Simulation summary

reactant complex of the gas-phase protolysis CuI + CH3CH(CH3)OH → Cu(CH3CH(CH3)O) + HI, singlet state / ωB97X-D3(BJ) / Cu–I distance (bond broken in the reaction): 2.37 Å / Mayer bond order of the reaction's scissile Cu–I bond: 1.03 / H–O distance (bond broken in the reaction): 0.97 Å / Mayer bond order of the reaction's scissile H–O bond: 0.95 / r_Cu–O (bond formed during the reaction): 1.98 Å / Mayer bond order of the new Cu–O bond made by the reaction: 0.35